Compound & Symmetry & System & Theory & Result \\
\hline
V$_{2}$AlC & P6$_{3}$/mmc & keeping the Ti$_{2}$AlC lattice & DFT-PBEsol & density of states within about 0.2 eV of the Fermi level 0.670 states/eV per atom \\
InSe & Fm$\bar{3}$m & keeping the InTe lattice & r2SCAN+D3(BJ)-ATM+SOC & density of states within about 0.2 eV of the Fermi level 0.588 states/eV per atom; elastic constant C11 2.03 GPa; elastic constant C12 31.11 GPa; elastic constant C44 17.93 GPa \\